First-principles data

HSE06-D3(BJ)//r2SCAN+rVV10 gives the reaction O-[C4H12NSi]* + MoOCl4 → O-MoOCl3* + [C4H12NSi]Cl at a full inhibitor layer of bis(dimethylamino)dimethylsilane (bound by SiMe2(NMe2)2 + H* → SiC4H12N* + C2H7N; 1.8 per nm²), less one molecule per cell, on a-Al2O3 (7.2 OH/nm²) (1.11 nm² surface unit cell) (remark: not checked against measurements; an unconfirmed saddle; one patch of a glass that a learned potential made; other bonds change too; the slab has a lower form) a ΔETS (vs. separated reactants) of -0.74 eV and an activation energy Ea referenced to the adsorbed state of 0.58 eV. HSE06 (partly with r2SCAN force constants) + T-matrix and Boltzmann transport gives silicon-site nickel (NiSi) in zinc blende SiC (charge state -1, 3 unpaired electrons, free-carrier scattering neglected, defect concentration 1 × 10²⁰ cm⁻³) (remark: the same calculation in r2SCAN missed its lab check on dopants that give free carriers; the defect's scattering is probably a little low; leaves out scattering by the defect's spin or reorientation; from a small supercell, whose images affect the defect strongly) an average defect scattering rate of 2 THz phonons from the force-constant difference alone of 0.047 ns⁻¹, an average defect scattering rate of 3 THz phonons from the force-constant difference alone of 0.24 ns⁻¹, an average defect scattering rate of 4 THz phonons from the force-constant difference alone of 0.81 ns⁻¹, an average defect scattering rate of 6 THz phonons from the force-constant difference alone of 6.1 ns⁻¹, an average defect scattering rate of 8 THz phonons from the force-constant difference alone of 59 ns⁻¹ and an average defect scattering rate of 12 THz phonons from the force-constant difference alone of 57 ns⁻¹. transition-state theory on optB88-vdW//r2SCAN+rVV10 gives the reaction [C4H10O3P]H* + HfCl4 → [C4H10O3P]HfCl3* + HCl at a full inhibitor layer of butylphosphonic acid (bound by BuPO3H2 → PC4H10O3* + ½ H2; 5.7 per nm²), less one molecule per cell, on bare Ru(0001) surface (at a gas pressure of 10 Pa, in a 1.57 nm² simulation cell) (remark: not checked against measurements; from a constrained structure, not a true saddle; the reference layer relaxed to a lower form; the top may be a constrained point on the way into the layer; with estimated vibrations) a base-10 logarithm of the per-site net rate in s⁻¹ at 150 °C, assuming no competing reactions of -17.9, a base-10 logarithm of the per-site net rate in s⁻¹ at 250 °C, assuming no competing reactions of -14.4 and a base-10 logarithm of the per-site net rate in s⁻¹ at 350 °C, assuming no competing reactions of -12.0. r2SCAN gives Si migration by the vacancy mechanism in W2C (space group P-31m) (on W's site, paired with a vacancy of W, rich limits set by the pure elements or spontaneous vacancies, ignoring other compounds) (remark: this method missed its lab check; diffusion in real samples may be far faster) an Ea for diffusion, equilibrium cv, W-rich of 3.17 eV and an Ea for diffusion, equilibrium cv, C-rich of 3.13 eV. r2SCAN+rVV10 gives a gain peak (mostly the symmetric C-H stretch of CH3 bonded to In) in the infrared difference spectrum (after less before, reacting groups only, field normal to the surface, 20 cm-1 line width) of the step O-H* + InMe3 → O-InMe2* + CH4 on α-cristobalite SiO2(101) with 4.9 single silanols per nm² (1.6 nm² cell) (remark: not checked against measurements; the product may have lower forms) an IR intensity gain per cell, expressed as a single line of equal peak height of 2.9 km/mol. RPBE gives cubic CoSi2 (space group Fm-3m, cubic) (fluorite-type structure, under a constant hydrostatic pressure of 8 GPa, in shear on (001) along [110], other stresses relaxed, stress and strain counted from the hydrostatic state) (remark: the structure may change to another form before the highest stress; past the first instability in r2SCAN) a shear stress (true) at 31.5% applied shear strain of 24.5 GPa, a shear stress (true) at 35% applied shear strain of 25.2 GPa and a shear stress (true) at 38.5% applied shear strain of 24.6 GPa. RPBE//rev-vdW-DF2 predicts that the reaction Sc(CH3)Br2* → ScBr2* + CH3* on Al/Sc-terminated Al3Sc(111) (remark: this method puts whole depositions too far uphill) has a ΔrE for separately adsorbed species of 0.10 eV. r2SCAN+rVV10 predicts that a neutral P atom on Ge's site in H-covered Ge(111) (surface cell area 1.25 nm²) (remark: this method missed its lab check) has a segregation energy from the eighth atomic layer to the top atomic layer (negative if favourable) of -0.16 eV, a segregation energy from the eighth atomic layer to the second atomic layer (negative if favourable) of -0.03 eV, a segregation energy from the eighth atomic layer to the third atomic layer (negative if favourable) of -0.01 eV, a segregation energy from the eighth atomic layer to the fourth atomic layer (negative if favourable) of 0.03 eV and a segregation energy from the eighth atomic layer to the top atomic layer, with that site's H gone to the gas as ½ H2 (negative if favourable) of -0.89 eV. HSE06 on r2SCAN geometries predicts that a Ga atom (neighbours O at 1.91, 1.94, 1.94, 2.00 and 2.08 Å; nearest metal Ga at 2.84 Å; 5.34 Å from the defect) at interstitial H (charge 0; as a hydroxyl; nearest metals Ga at 2.2 Å, Ga at 2.6 Å, Ga at 2.7 Å, Ga at 2.7 Å and Ga at 2.7 Å) in glassy Ga2O3 (remark: a learned potential made the glass; this form is never the stable one in HSE06) has an integrated s spin density within the atom's PAW sphere of 0.004 electrons, an on-site p spin magnetisation within the PAW radius of 0.003 electrons and a d-orbital spin population in the atom's PAW sphere of 0.001 electrons. B2GP-PLYP-D3(BJ)//ωB97X-D3(BJ) predicts that gaseous CBrI (name: bromoiodomethylene) has an IP_vert of 8.97 eV and an adiabatic ionization energy (AIE) of 8.30 eV. r2SCAN+rVV10//rev-vdW-DF2 predicts that the surface reaction SiHF_ad → SiH_ad + F_ad on Si-precovered, Si-terminated C54-TiSi2(111) (17.6 Si_ad nm⁻²) (1.36 nm² surface supercell) (remark: the same calculation in rev-vdW-DF2 missed its lab check on clean surfaces' barriers; the surface itself rearranges; the layer rearranges into a lower form than its reference; an adsorbed state may be short-lived; the layer has a lower arrangement that the search missed; the search may have missed a lower arrangement of the layer) has an Ea of the reverse step, with the products adsorbed apart as the reference of 1.15 eV. HSE06 on r2SCAN geometries gives an O atom (bonded to 3 In and 1 Zn; 3.45 Å from the defect) at an O vacancy holding two H (charge +2; as one H on metal and a hydroxyl; the missing O was bonded to 2 Ga and 1 Zn; nearest metals Ga at 1.8 Å, Ga at 1.9 Å, Zn at 2.5 Å, Zn at 3.9 Å and Ga at 3.9 Å) in glassy InGaZnO4 (remark: such values missed their lab check; a learned potential made the glass) a ¹⁷O quadrupole coupling constant (C_Q) of -2.63 MHz. PBEsol predicts that non-polar orthorhombic (Pbcn) ZrO2 with In on 12.5% of the cation sites and Ta on 12.5% of the cation sites (stress-free, one quasi-random Zr24In4Ta4O64 cell) (remark: not checked against measurements) has a total energy relative to the ferroelectric orthorhombic phase (Pca21) of 53.5 meV per formula unit. r2SCAN+rVV10 gives the tetragonal polymorph of Hf0.5Zr0.5O2 (P42/nmc) with silicon replacing 6.25% of the host cations (Hf15Zr15Si2O64 SQS supercell, one configuration, matched to the polar phase's (001) plane at +2% biaxial strain, own lowest-energy orientation) (remark: the tetragonal cell is distorted, and is tetragonal only on average) a volume/cation of 34.40 Å^3 and a half the trace of the in-plane stress tensor (tensile positive) of 6.2 GPa. r2SCAN+rVV10 gives the band of the antisymmetric C-H stretch of CH3 bonded to Si (4 modes per cell) at the reacting site after the step N-H* + SiMe2(NMe2)2 → N-SiMe2(NMe2)* + HNMe2 on β-Si3N4(0001) with surface densities of 6.0 nm⁻² for NH2 and 6.0 nm⁻² for NH (1.5 nm² supercell) (remark: such values missed their lab check in r2SCAN+rVV10; the product may have lower forms) an intensity-weighted centroid of the harmonic frequencies of 3084 cm-1, a Morse-corrected vibrational frequency of 2956 cm-1 and a harmonic frequency of the deuterated isotopologue (D replacing H) of 2281 cm-1. r2SCAN+rVV10//rev-vdW-DF2 predicts that AlCl on the (111) surface of iridium (remark: the same calculation in rev-vdW-DF2 missed its lab check on binding energies) has an adsorption free energy in the harmonic approximation at 200 °C and 10 Pa of -3.00 eV, an adsorption free energy in the harmonic approximation at 300 °C and 10 Pa of -2.76 eV and an adsorption free energy in the harmonic approximation at 400 °C and 10 Pa of -2.53 eV. a collision-limit estimate on PBE0-D3(BJ) gives the gas-phase reaction B(SiMe3)Cl2 → BCl2 + SiMe3 (remark: not checked against measurements) a log10 of the upper-bound first-order rate constant (s⁻¹) in the high-pressure limit at 200 °C of -21.2, a log10 of the upper-bound first-order rate constant (s⁻¹) in the high-pressure limit at 300 °C of -14.3 and a log10 of the upper-bound first-order rate constant (s⁻¹) in the high-pressure limit at 400 °C of -9.4. ωB97M-V//ωB97X-D3(BJ) predicts that dissociative electron ionisation of an isolated IrF2(NH2) molecule into IrF(NH2)⁺, atomic fluorine and 2 outgoing electrons (remark: not checked against measurements) has a thermochemical threshold Eth(0 K) of 12.79 eV. HISS predicts that an O vacancy with added 2 H near the interface of amorphous Al2O3 on bixbyite In2O3(001) (2.4 Å into the bixbyite In2O3 from interface 1) (remark: one site in one model; not checked against measurements) has an E_bind(2 H) referenced to free atoms, positive for binding, q = +2 for both initial and final states of 5.44 eV, an E_bind(2 H) referenced to free atoms, positive for binding, q = 0 for both initial and final states of 4.32 eV and a binding energy (positive if bound) relative to 2 free H atoms (Fermi level at the CBM of bixbyite In2O3) of 5.24 eV. ωB97M-V//ωB97X-D3(BJ) predicts that the gas-phase dissociation PtMe3(OH) → PtMe2(OH) + CH3 (remark: not checked against measurements) has a dissociation energy at 0 K of 2.07 eV. TASK on r2SCAN geometries predicts that GaAs (F-43m) with Mg on 6.25% of the Ga sites (1.4×10²¹ cm⁻³) (periodic array of neutral dopants, at the undoped r2SCAN lattice, no spin-orbit coupling) (remark: the same calculation in HSE06 missed its lab check) has an energy upshift ΔE of the fundamental absorption edge of 0.701 eV, an optical effective mass of the valence-band holes of 0.466 m0 and an ωp (unscreened) of 2.02 eV. r2SCAN+rVV10 predicts that an MFM capacitor of tetragonal (P4mm) PbTiO3 (001) with its Co-terminated CoAl(001) top and bottom electrodes shorted (17 cation layers, PbO-terminated, CsCl-type CoAl strained to match the film, abrupt interfaces, single domain) (remark: not checked against measurements; carriers spilled into the film in r2SCAN+rVV10, so barriers and fields reflect a pinned band edge, not the interface) has an OOP polarization at E = 0 for the atomic configuration at the center of the film of 83.0 μC cm⁻². r2SCAN ΔSCF on r2SCAN+rVV10 geometries gives an N atom (bonded to 2 C and Zr, and to Hf of the surface) of intact adsorbed ZrCp(NMe2)3 on amorphous HfO2 with 6.7 OH per nm² (coverage 0.84 per nm²) (remark: not checked against measurements; one small patch, and a learned potential made the glass; a bond of the surface opens) a N 1s core-level shift (CLS) referenced to N with 2 C and one Zr as bonded neighbors in an isolated ZrCp(NMe2)3 molecule of -0.36 eV, an initial-state part of the N 1s shift (relative to N bonded to 2 C and Zr in gaseous ZrCp(NMe2)3) of 0.45 eV and a final-state (screening) part of the N 1s shift (relative to N bonded to 2 C and Zr in gaseous ZrCp(NMe2)3) of -0.81 eV. PBEsol predicts that the tetragonal polymorph of HfO2 (P42/nmc) with 25% of its cations replaced by Zr so that one cation plane normal to the polar phase's a axis is filled before the adjacent one is started (no applied stress or strain, modeled with a Hf24Zr8O64 cell) has a minimum pseudocubic lattice parameter of 5.051 Å, an intermediate pseudo-cubic cell parameter of 5.051 Å and a longest pseudocubic lattice constant of 5.171 Å. r2SCAN predicts that vacant O site in amorphous In–Ga–Zn oxide (In:Ga:Zn = 5:1:6) (arithmetic mean over O sites with 4-fold coordination by In) (remark: a learned potential made the glass; not checked against measurements) has an energy relative to the mean O site, charge state +2 of 0.14 eV. LDA predicts that 4-layer MoS2 with AbA BcB CaC AcA stacking (atomic planes listed from the bottom, A/B/C for anions and a/b/c for cations) (remark: not checked against measurements) has a mean on-site electrostatic potential of layer 2 with respect to that of layer 1 (layers labeled from the bottom) of -68.5 mV, a mean on-site electrostatic potential of layer 3 with respect to that of layer 2 (layers labeled from the bottom) of -83.6 mV and a mean on-site electrostatic potential of layer 4 with respect to that of layer 3 (layers labeled from the bottom) of -15.5 mV. r2SCAN predicts that PtAl2 (space group Fm-3m) (fluorite-type structure, in tension along [100], other stresses relaxed) has a true stress at 1% elongation of 0.97 GPa, a true stress at 2.5% elongation of 2.31 GPa, a true stress at 5% elongation of 4.41 GPa and a true stress at 7.5% elongation of 6.41 GPa. ωB97M-V//ωB97X-D3(BJ) gives the splitting of Zn(SiH3)2⁺ in vacuum into neutral Zn(SiH3) and the SiH3 cation (remark: not checked against measurements) a ΔE_diss(0 K) of 2.54 eV. r2SCAN ΔSCF on r2SCAN+rVV10 geometries gives a surface Ni atom (bonded to 4 Si, and to 2 C of the adsorbate; 0.2 Å above the adsorbate-free surface's top heavy atom) beside intact adsorbed MgCp2 on bare NiSi(010), in the setting Pnma, whose b is the shortest axis (coverage 0.89 per nm²) (remark: its lab check passed, but had no case like this; the thin slab distorts; the surface is metastable, as it has a lower form; partly dissociated, with a bond stretched by over 18%; its calibration, in a metal, may not carry over; at best metastable, as a reacted form is lower) a Ni 2p3/2 core-electron binding energy (CEBE) from EF on a scale anchored to one measured line of 853.05 eV. TASK predicts that an O vacancy near the interface of amorphous Al2O3 on amorphous InGaZn4O7 (3.0 Å into the amorphous Al2O3 from interface 1, at a site bonded to 3 Al) (remark: one site in one model; one charge is only metastable; the defect moves or rebonds away from this site; includes a wider rearrangement of the stack; not converged with the cell's size; a lower structure may be missing; the same calculation in HSE06 missed its lab check) has a thermodynamic transition level ε(+2/+1) relative to the valence band maximum of amorphous InGaZn4O7 of 4.25 eV. r2SCAN+rVV10 gives wurtzite-type AlN with magnesium substituted on 4.17% and tantalum on 2.08% of the cation sites (zero pressure, one Al45Mg2TaN48 SQS) an effective coordination number of nitrogen of 4.0 and an average bond distance of N to its bonded neighbors of 1.895 Å. transition-state theory on optB88-vdW//r2SCAN+rVV10 predicts that tricarbonyl(trimethylenemethane)ruthenium adsorbed on a full inhibitor layer of trichloro(propyl)silane (bound by Si(nPr)Cl3 → SiC3H7Cl2* + Cl*; 1.7 per nm²), less one molecule per cell, on TiN(100) (clean surface) (1.78 nm² surface unit cell) (remark: not checked against measurements; its electronic state is in doubt; with estimated vibrations) has an Arrhenius desorption activation energy of the intact molecule at 250 °C of 1.32 eV, a 150 °C rate constant for desorption as the intact molecule, as log10(k/s⁻¹) of 3.6, a 250 °C rate constant for desorption as the intact molecule, as log10(k/s⁻¹) of 6.6 and a 350 °C rate constant for desorption as the intact molecule, as log10(k/s⁻¹) of 8.7.